Computed values

At the r2SCAN level, Sc$_{6}$Ni$_{2}$Pd$_{5}$Al$_{16}$ in I4/mmm, tetragonal shows a bulk elastic modulus of 123 GPa.
At the r2SCAN level, Co2Ir3 in R-3m shows a bulk elastic modulus of 301 GPa.
At the r2SCAN level, ScHf$_{9}$N$_{12}$ in P2/m, monoclinic shows a bulk elastic modulus of 229 GPa.
At the r2SCAN+rVV10 level, MgCd2Te3 in Cc shows a bulk elastic modulus of 41 GPa.
At the r2SCAN level, Hf$_{6}$BiTe in P4/mmm, tetragonal shows a bulk elastic modulus of 115 GPa.
At the r2SCAN level, K$_{2}$Na$_{2}$BaSrO$_{4}$ in P$\bar{3}$m1, trigonal shows a bulk elastic modulus of 40 GPa.
According to r2SCAN, Ni$_{5}$Ta$_{3}$O$_{12}$ in R3c, rhombohedral has a bulk elastic modulus of 183 GPa.
According to r2SCAN, Cu$_{2}$ZnO$_{2}$ in P3$_{1}$21, trigonal has a bulk elastic modulus of 108 GPa.
At the r2SCAN+rVV10 level, K$_{3}$BiO in P2$_{1}$/m, monoclinic shows a bulk elastic modulus of 15 GPa.
At the r2SCAN+rVV10 level, Cu2CdGeSe2S2 in C2 shows a bulk elastic modulus of 74 GPa.
At the r2SCAN level, KCo$_{2}$P$_{2}$ in I4/mmm, tetragonal shows a bulk elastic modulus of 63 GPa.
According to r2SCAN+rVV10, Ca3TeSeS in P3m1 has a bulk elastic modulus of 52 GPa.
According to r2SCAN, Pt$_{2}$Zn$_{5}$Al in P4/mmm, tetragonal has a bulk elastic modulus of 153 GPa.
At the r2SCAN level, NaSrPaZrO$_{6}$ in P$\bar{1}$, triclinic shows a bulk elastic modulus of 123 GPa.
According to LDA, Nb$_{4}$AuC$_{3}$ in P6$_{3}$/mmc, hexagonal has a bulk elastic modulus of 266 GPa.
At the r2SCAN level, NbV$_{3}$O$_{10}$ in P2$_{1}$, monoclinic shows a bulk elastic modulus of 36 GPa.
At the r2SCAN level, CaMgPd in Pnma, orthorhombic shows a bulk elastic modulus of 55 GPa.
According to r2SCAN+rVV10, CuInTeS in I2$_{1}$2$_{1}$2$_{1}$, orthorhombic has a bulk elastic modulus of 62 GPa.
According to PBEsol, Mn$_{15}$Ni$_{47}$BeB in Imm2, orthorhombic has a bulk elastic modulus of 206 GPa.
At the r2SCAN+rVV10 level, Ba$_{2}$HfSnO$_{6}$ in Fm$\bar{3}$m, cubic shows a bulk elastic modulus of 171 GPa.
According to r2SCAN, Mo$_{13}$N$_{18}$ in P$\bar{6}$2m, hexagonal has a bulk elastic modulus of 326 GPa.
According to r2SCAN, Sr$_{7}$GeN$_{6}$ in Pbcn, orthorhombic has a bulk elastic modulus of 67 GPa.
At the r2SCAN level, LaCu$_{2}$AlSe$_{4}$ in P3$_{1}$21, trigonal shows a bulk elastic modulus of 62 GPa.
According to r2SCAN, Ba3NTe in Cmcm has a bulk elastic modulus of 22 GPa.